DFT results

PBEsol on HSE06 geometries gives a S_N-Mn_Ga pair in gallium mononitride (charge +1, spin 2, about Cs symmetry, nucleus: Ga with 4 N at 1.94 to 1.96 Å, 3.29 Å from the atom with the most spin, mean of 2 alike) (remark: the sign means little, as η is near 1) a quadrupole coupling eQVzz/h of ⁶⁹Ga of 3.91 MHz.
LAK on r2SCAN geometries gives a Ga atom (bonded to 5 O at 1.86 to 2.04 Å) in amorphous Ga-Zn-O with Ga:Zn = 1:2 (defect-free, quenched sample 6) (remark: such values missed their lab check; a learned potential made the glass; the sign means little, as η is near 1) a quadrupole coupling C_Q of ⁷¹Ga of -8.3 MHz.
DFT (LDA) gives the ZrSSe-on-HfSe2 bilayer, with the ZrSSe layer ordered Se-Zr-S upward, going from AbC AcB to AbC BaC stacking by sliding (sites lettered from the bottom, anions in capitals, strained to a common lattice) (remark: not checked against measurements) a lattice constant of 3.666 Å.
DFT (r2SCAN) predicts that the Mg_Al defect in tetragonal niobium trialuminide (space group No. 139) (the lowest of the inequivalent sites, rich limits set by the pure elements or spontaneous vacancies, ignoring other compounds) (remark: not checked against measurements) has a solution energy (Nb-rich, Mg from bulk Mg) of 0.27 eV and a solution energy (Al-rich, Mg from bulk Mg) of 0.92 eV.
r2SCAN+rVV10 on rescaled rev-vdW-DF2 geometries gives Ni in place of one Ti atom 2.2 Å below the Ti(0001) surface (remark: the same calculation in rev-vdW-DF2 missed its lab check on pure metals; magnetic, but relaxed without spin) a substitution energy (Ni taken from ferromagnetic solid Ni, Ti returned to solid Ti) of -0.15 eV and a segregation energy (from the like site 4.5 Å deep, negative if this site is favored) of -0.10 eV.
HSE06 ΔSCF on r2SCAN+rVV10 geometries gives a surface N atom (bonded to H and Si, and to Si of the adsorbate; donating an H bond to N; level with the adsorbate-free surface's top heavy atom) beside the adsorbed product of the step N-Si(SiCl3)Cl2* + H → N-Si(SiCl3)Cl* + HCl (earlier: Si2Cl6 binds at N-H and loses Cl as HCl; SiCl3 = trichlorosilyl) on β-Si3N4(0001) (6.0 NH2/nm², 6.0 NH/nm²) (coverage 0.67 per nm²) (remark: its lab check passed, but had no case like this; the product may have lower forms) a core-level N 1s binding energy (from the vacuum level of the adsorbate-free surface, calibrated to one measured line) of 401.63 eV and a core-level N 1s binding-energy shift (relative to the substrate's own line) of 1.19 eV.
r2SCAN+rVV10//rev-vdW-DF2 gives the reaction CHCHCHCHCCH* + O* → CHCCHCHCCH* + OH* on W(110) (remark: not checked against measurements) a reaction energy (each species adsorbed separately) of 0.17 eV.
ωB97M-V//ωB97X-D3(BJ) predicts that the gas-phase abstraction Rh(MeCp)(chd) + H → Rh(cyclo[CH2CHCHCHCHCH])(MeCp) + H2 (chd: 1,3-cyclohexadiene) has a Eckart tunneling factor at the highest transition state (100 °C) of 2.3, a Eckart tunneling factor at the highest transition state (200 °C) of 1.7, a Eckart tunneling factor at the highest transition state (300 °C) of 1.5 and a Eckart tunneling factor at the highest transition state (400 °C) of 1.3.